crystal  symmetry  functional  remark  energy of mixing from Cu3SbS4 and Cu3SbTe4 in the I-42m structure [meV/atom]
Cu3SbTe3S  Cm  GAM  doubtful: it includes the strain energy of another functional's geometry  26.32